{"compound": "Ag₂Cr₂TiSe₆(101̄0)", "space_group": "P3̄1m, #162", "system": "film thickness 10.8 Å", "method": "PBEsol+DMFT", "computed band-gap energy [eV]": 0.28}